DFT (r2SCAN) gives diffusion of the pair of substitutional O and a vacancy on N sites along the (11-22) twin boundary in WC-type TaN (remark: not checked against measurements) a point-defect segregation energy from bulk TaN (negative if exothermic) of -2.52 eV.